Calculated properties

## a-InGaZnO (In:Ga:Zn = 4:2:3), Ga atom (bonded to 5 O; 3.21 Å from the defect) at an O vacancy holding one H (charge -1; as H on metal; the missing O was bonded to 2 In and 1 Ga; nearest metals Ga at 1.7 Å, In at 2.1 Å, Zn at 2.7 Å, In at 3.4 Å and Zn at 3.5 Å)
LAK on r2SCAN geometries results
remark: such values missed their lab check; a learned potential made the glass; it may ionize in a larger cell; metals trap two of the electrons, and in HSE06 such forms are almost never as stable as charge +1; includes a lasting rearrangement of the glass
nuclear quadrupole coupling constant C_Q of ⁷¹Ga: 8.0 MHz